First-principles data

a-GeSe2, reaction Ge-Se + H2 → Ge-H + H-Se of one molecule with one Ge-Se bond, initial adsorbate-free structure, one representative bond, r = 2.37 Å, attacked atom Ge (neighbors Se ×4), leaving atom Se (neighbors Ge ×2, bond angle 98°)
functional: r2SCAN+rVV10
remark: a learned potential made the glass
attacked-Ge Bader charge: 0.99 e
Bader charge on the leaving Se atom: -0.49 e

H-terminated Si(110) (apart from the reaction site), band of the rock of SiH2 bonded to C and Ge (mixed with the rock of CH3 bonded to Si; one mode per cell) at the reacting site after the step SiH3CH3(g) → SiH2CH3* + H* (at two bonded surface atoms (bare Ge and bare Ge)), 1.3 nm² supercell
functional: r2SCAN+rVV10
remark: not checked against measurements; the product may have lower forms
IR intensity per cell with the field normal to the surface: 0.2 km/mol

pristine GaN(10-10), band of the symmetric Si-C stretch of CH3 bonded to Si (one mode per cell) at the reacting site after the step SiMe3(NMe2) → SiMe3* + NMe2*, 1.0 nm² supercell
functional: rev-vdW-DF2
remark: not checked against measurements; the product may have lower forms
IR intensity per cell with the field normal to the surface: 4.6 km/mol

the aqueous cleavage of the Ge-Ge bond of Ge(GeH3)(OH)2-GeH3 (a cluster model of germanium) by HF2⁻, 2 further explicit waters, etchant at 1 mol/L, direct path with no adduct
functional: ωB97M-V/C-PCM//B3LYP-D4
remark: this method missed its lab check; the change with temperature is unreliable; ωB97M-V's barriers for Ge and SiGe are far above those from measured etch rates
log₁₀(k_TST/s⁻¹) per bond (80 °C, [etchant] = 1 M): -5.7

(101) surface of α-cristobalite SiO2 with 4.9 Q³ silanols/nm², band of the symmetric O-H stretch of hydrogen-bonded OH2 bonded to La (one mode per cell) at the reacting site before the step La-O-H* + HfCl4 → La-O-HfCl3* + HCl (earlier: LaCp3 binds at O-H and loses Cp as CpH, then H2O replaces the grafted group's Cp with OH, releasing CpH (twice)), 1.6 nm² supercell
functional: rev-vdW-DF2
remark: such values missed their lab check in r2SCAN+rVV10; other bonds also changed, which the equation doesn't show
harmonic vibrational frequency: 3468 cm-1

the reaction Si2H6* → 2 SiH3* on Ru/Si-terminated CsCl-type RuSi(110) precovered with 2.1 tmm per nm², 0.97 nm² cell, tmm: trimethylenemethane
functional: rev-vdW-DF2
remark: not checked against measurements; an adsorbate has partly split; it may split as it lands
energy change of the surface reaction, each species adsorbed on its own: -0.41 eV

pristine Si0.5Ge0.5(100) with buckled dimers in a p(2×2) arrangement, Ti atom (in Cl3Ti; bonded to 3 Cl, and to 2 Ge and 2 Si of the surface) of reacted TiCl4 (split into Cl3Ti (on Ge and Si) and Cl (on Si)), adsorption density 0.82 nm⁻²
functional: r2SCAN+rVV10
remark: one random arrangement of the alloy; other products may be lower
perpendicular height above the outermost heavy atom of the adsorbate-free substrate: 1.2 Å

gas-phase dissociation W(CO)5(NMe3) → W(CO)4(NMe3) + CO
functional: PBE0-D3(BJ)//ωB97X-D3(BJ)
remark: not checked against measurements
BDE at 0 K: 1.82 eV

near-interface N_O in an a-Al2O3/a-InGaZnO4 stack, 5.2 Å from interface 2 in a-Al2O3, coordinated by 3 Al
functional: TASK
remark: one site in one model; includes a wider rearrangement of the stack; not converged with the cell's size; an unsure charge correction; the same calculation in HSE06 missed its lab check
defect effective U parameter centered on charge state +2: 0.02 eV

polar orthorhombic (Pca21) Hf0.5Zr0.5O2 with Ba on 3.12% of the cation sites and compensating vacancies on 1.56% of the O sites, in-plane cell vectors of the polar phase's (111) plane scaled by +2% biaxial strain, own orientation of lowest energy, one special quasi-random Zr16Hf15BaO63 cell
functional: r²SCAN
remark: not checked against measurements
shortest lattice parameter of the pseudocubic cell: 5.099 Å
intermediate pseudo-cubic cell parameter: 5.137 Å
longest edge of the pseudocubic cell: 5.336 Å

gas-phase reaction ScBr2Cl + HCl → ScBrCl2 + HBr
functional: collision-limit rate theory on PW6B95-D3(BJ)//ωB97X-D3(BJ)
remark: the same calculation in ωB97M-V missed its lab check on rates; no saddle was found, and the real rate may be far lower
log10 k∞ at 100 °C (upper limit, k∞ in cm³ molecule⁻¹ s⁻¹): -9.8
log10 k∞ at 200 °C (upper limit, k∞ in cm³ molecule⁻¹ s⁻¹): -9.7
log10 k∞ at 300 °C (upper limit, k∞ in cm³ molecule⁻¹ s⁻¹): -9.7
log10 k∞ at 400 °C (upper limit, k∞ in cm³ molecule⁻¹ s⁻¹): -9.6

splitting of CH2CCHC* into CH2C* and CHC* on the (111) face of iridium with preadsorbed carbon at 3.9 × 10¹⁴ cm⁻², 1.03 nm² surface supercell
functional: harmonic transition-state theory on r2SCAN+rVV10//rev-vdW-DF2
remark: the same calculation in rev-vdW-DF2 missed its lab check on clean surfaces' barriers; the layer rearranges into a higher form than its reference, and a lower one may exist; the search may have missed a lower arrangement of the layer
log10 k_fwd (s⁻¹) at 200 °C: -3.4
log10 k_fwd (s⁻¹) at 300 °C: -0.3
log10 k_fwd (s⁻¹) at 400 °C: 1.8
log10(k_rev/s⁻¹) at 300 °C, per site at unit coverages: 3.1

single Ru adatom on the Cu_0.75Ti_0.25 top layer of Cu(111)
functional: transition-state theory on PBEsol with r2SCAN+rVV10's prefactor
remark: not checked against measurements; the added element's arrangement is assumed; the prefactor is assumed, and may be tenfold off
exchange frequency per pathway with a surface atom at 25 °C: 4000 s⁻¹
exchange frequency per pathway with a surface atom at 100 °C: 270000 s⁻¹
exchange frequency per pathway with a surface atom at 250 °C: 3.2e+07 s⁻¹
exchange frequency per pathway with a surface atom at 400 °C: 4.6e+08 s⁻¹

SiH3SiH2SiH2 on the Ni/Si-terminated (111) surface of NiSi at an initial PF3 coverage of 2.6 nm⁻², 1.16 nm² surface supercell
functional: rev-vdW-DF2
shortest bond between an Si atom of the adsorbate and an Si atom of the surface: 2.38 Å
maximum Si-H bond length within the adsorbate: 1.50 Å
maximum Si–Si bond distance in the adsorbate: 2.35 Å

α-Al2O3 (R-3c), C_O–C_O complex, charge -1, spin 1/2, about C1 symmetry, nucleus: Al with 5 O at 1.81 to 2.12 Å and 1 C at 1.99 Å, 1.99 Å from the atom with the most spin
functional: DD-PBE0 on HSE06 geometries
remark: the isotropic part lacks core polarization
²⁷Al Fermi contact coupling A_iso: 13.4 MHz
axial part b of the aluminum-27 hyperfine interaction (A∥ = A_iso + 2b): 3.12 MHz

V_O near the a-Al2O3/1L-WSe2 interface, 1.7 Å into the amorphous Al2O3 from interface 1, total charge +2, reaction: H in the O vacancy + H on a nearby anion → the vacancy + H2
functional: HISS
remark: one path at one site in one model; the vacancy has moved by the end; may include a change elsewhere in the stack; the reactants have a lower arrangement; not checked against measurements
energy of reaction (final minus initial state): -1.12 eV

amorphous multicomponent oxide with In, Ga and Zn cations in a mole ratio of 1:1:2, Ga atom (bonded to 4 O; 3.60 Å from the defect) at an O vacancy with one H 4.8 Å away (charge -1; as H on metal; the missing O was bonded to 1 In and 2 Zn; the metals nearest to the vacant site are In at 1.4 Å, Zn at 2.0 Å, Zn at 2.5 Å, Zn at 3.1 Å and Zn at 3.3 Å)
functional: r²SCAN
remark: not checked against measurements; a learned potential made the glass; metals trap two of the electrons, and in HSE06 such forms are almost never as stable as charge +1; without the cell's charged background, about 0.2 eV higher per unit of positive charge; with the core hole its sign may differ
initial-state contribution to the Ga 1s binding energy shift from the average over Ga atoms in the defect-free film: 0.03 eV
initial-state chemical shift of the Ga 1s XPS binding energy from the same atom's defect-free value: 0.05 eV

amorphous multicomponent oxide with In, Ga and Zn cations in a mole ratio of 1:1:4, O atom (neighbours Ga at 1.82 Å (which has 3 O), Zn at 1.93 Å (5 O), Zn at 1.94 Å (4 O); 2.26 Å from the defect) at an O vacancy holding one H (charge 0; as H on metal; the missing O was bonded to 2 Ga and 2 Zn; nearest metals Ga at 1.8 Å, Zn at 1.8 Å, Zn at 2.5 Å, Ga at 2.6 Å and Zn at 3.3 Å)
functional: r²SCAN
remark: not checked against measurements; a learned potential made the glass; it may ionize in a larger cell; this form is never the stable one in HSE06
isotropic ¹⁷O hyperfine constant a_iso: -33.0 MHz
principal ¹⁷O hyperfine coupling constant of smallest magnitude: -16.3 MHz
¹⁷O hyperfine tensor eigenvalue of second-largest magnitude: -16.5 MHz
largest-magnitude ¹⁷O A-tensor principal component: -66.2 MHz

amorphous Ga-Zn oxide (Ga:Zn = 1:2), O atom (bonded to 2 Ga and 1 Zn; 2.61 Å from the defect) at an O vacancy (charge 0; the missing O was bonded to 2 Ga and 2 Zn; nearest metals Ga at 1.5 Å, Zn at 1.5 Å, Ga at 1.9 Å, Zn at 2.9 Å and Ga at 3.5 Å)
functional: HSE06 on r2SCAN geometries
remark: such values missed their lab check; a learned potential made the glass
nuclear quadrupole coupling constant C_Q of ¹⁷O: 6.05 MHz

tetragonal Al3Ti (I4/mmm), Br_i, lowest-energy site, kick-out configuration: Br on Al site with the Al atom ejected, Br coordinated by 6 Al and 3 Ti, host Al off lattice sites
functional: r²SCAN
smallest ħω of the three localized Br modes in a rigid host lattice: 14 meV
Br vibrational energy ħω (middle of three modes, frozen host lattice): 16 meV
highest of the three localised-mode energies of bromine (frozen host): 22 meV

a-Nb2O5, one N2 molecule
functional: PBE0-D3(BJ) on r2SCAN+rVV10 geometries
remark: not checked against measurements; a learned potential made the glass; in some cells the energy may include a settling of the glass
solution energy E_sol at the lowest-energy site (gas-phase reference, negative = bound, median over 5 simulation cells): -0.20 eV

the aqueous cleavage of the Si-O bond of Si(OH)3-OAl(OH)2(H2O) (a cluster model of a silicate of Al) by water, 3 further explicit waters, in pure water, associative path
functional: LC-ωPBE-D3(BJ)/SMD//B3LYP-D4
remark: this method missed its lab check; includes the metal's uptake of water; the metal may hold too few waters; forms with a further bridge, which can be much lower, were left out
relative free energy of the product complex (PC) at 25 °C, with the sum of the isolated reactants set to zero: -0.6 kJ mol⁻¹

cubic C (Fd-3m), Be_C, charge +1, spin 3/2, about Td symmetry, nucleus: C with 4 C at 1.51 to 1.55 Å, 2.53 Å from the atom with the most spin, mean of 12 alike
functional: r2SCAN on HSE06 geometries
remark: in a test radical the isotropic part was over 25% off the all-electron value
A_iso(¹³C): -1.17 MHz
anisotropic ¹³C HFC A_aniso (A∥ = A_iso + 2A_aniso): 1.15 MHz

beta-Si3N4 (P63/m), Al on Si's site next to Al on Si's site, charge -1, spin 1/2, about Cs symmetry, nucleus: N with 3 Si at 1.74 to 1.75 Å, 2.84 Å from the atom with the most spin, mean of 2 alike
functional: r2SCAN on HSE06 geometries
remark: in a test radical the isotropic part was over 25% off the all-electron value
isotropic hyperfine parameter A_iso of ¹⁴N: 7.66 MHz
nitrogen-14 anisotropic hyperfine parameter (A∥ − a)/2: 5.06 MHz

gaseous SbCl2(OiPr), name: dichloro(isopropoxo)antimony
functional: ωB97X-D3(BJ)
Hirshfeld atomic charge of Sb: 0.54 e
q_Hirshfeld per Cl atom: -0.19 e
Hirshfeld partial charge of the isopropoxo ligand: -0.17 e

amorphous In-Ga oxide (In:Ga = 2:1), O atom (bonded to 3 In and 1 Ga; 3.46 Å from the defect) at an O vacancy with one H 4.1 Å away (charge -1; as H on metal; the missing O was bonded to 1 In and 2 Ga; the metals nearest to the vacant site are In at 1.6 Å, In at 1.6 Å, In at 2.9 Å, In at 3.2 Å and Ga at 3.5 Å)
functional: r²SCAN
remark: such values missed their lab check; a learned potential made the glass; metals trap two of the electrons, and in HSE06 such forms are almost never as stable as charge +1
nuclear quadrupole coupling constant C_Q of ¹⁷O: -2.77 MHz
ηQ: 0.47

AlF3, F PKA, α-AlF3, CN = 2 (Al), 176 atoms, 0 K, knock-on ~3° from [-1010], 78° from the closest bond, miss distance 0.2 Å to the F atom 3.4 Å in front
functional: r2SCAN molecular dynamics
remark: not checked against measurements
total formation energy of the relaxed defects left by a recoil of 20.6 eV: 5.49 eV

SiO2 on Si(001), O atom (bonded to 2 Si at 1.63 Å with an angle of 128°; 1.5 Å from the defect's centre; 1.8 Å into the amorphous SiO2 from the interface) at a regular Si-Si bond with added 2 F (charge 0; 1.1 Å into the amorphous SiO2 from the interface) in a stack
functional: HSE06 ΔSCF
remark: atoms' shifts narrowly missed their lab check; one small model of the interface; atoms move off their sites
ΔEB(O 1s) referenced to the average line position inside the a-SiO2 layer without the defect: -0.28 eV

SiHCl3* → SiCl3* + H* on O-precovered, Si-terminated tetragonal WSi2(112) (12.9 O/nm²), 1.24 nm² surface supercell
functional: harmonic transition-state theory on rev-vdW-DF2
remark: this method missed its lab check on clean surfaces' barriers; the surface itself rearranges; may include a further rebuilding of the surface
log10 k_fwd (s⁻¹) at 200 °C: 0.5
log10 k_fwd (s⁻¹) at 300 °C: 2.6
log10 k_fwd (s⁻¹) at 400 °C: 4.1
log10(k_rev/s⁻¹) at 300 °C, per site at unit coverages: -0.1
log10 of the reactive sticking probability at 300 °C, assuming no blocking by the layer: -9.5

octafluorocyclobutane adsorbed on bare Al(111), adsorbed as the whole molecule, 0.91 per square nanometre
functional: rev-vdW-DF2
remark: the same calculation in r2SCAN+rVV10 missed its lab check
binding energy to the surface (negative if bound): -0.26 eV

monoclinic HfO2 (P21/c), Ba_Hf, charge -1, spin 1/2, about C1 symmetry, nucleus: O with 3 Hf at 2.05 to 2.12 Å, 2.66 Å from the atom with the most spin
functional: HSE
remark: this charge is never the stable one
¹⁷O principal hyperfine coupling constant (smallest in magnitude): -2.03 MHz
¹⁷O A-tensor eigenvalue of intermediate magnitude: -2.16 MHz
principal component of A(¹⁷O) with the largest absolute value: -14.5 MHz
core contribution to the ¹⁷O Fermi contact term: 3.26 MHz

initially adsorbate-free Mo(110) slab with Cl added at an areal density of 7.2 nm⁻², recoil ejection of Cl from the surface, 4.51 eV Cl recoil perpendicular to and away from the surface, outermost site, 3 Cl–Mo surface bonds, cell area 0.84 nm², 0 K, one run
functional: r2SCAN molecular dynamics
remark: the fragment may still share charge with the slab where its flight was stopped
maximum attractive force on the departing Cl atom: 1.99 eV/Å
outward normal displacement of Cl at peak force: 0.68 Å
off-normal flight angle at the point of Cl escape: 7 degrees
in-plane kinetic energy of Cl on leaving the surface: 0.02 eV
slab kinetic energy at the moment of Cl escape: 0.15 eV
maximum atomic displacement in the slab as the Cl atom clears the surface: 0.29 Å